LDA gives Sr$_{3}$Ga$_{3}$SiGe$_{2}$H$_{3}$ (R3, #146) an energy of mixing from SrGaGeH and SrGaSiH in the P3m1 structure of 0.097 meV/atom.